Simulation summary

| compound | symmetry | case | functional | substitutional energy [eV] |
|---|---|---|---|---|
| CaV2O4 | Cmcm | Ti_{V} center, 1 in 12 | r2SCAN | -1.0 |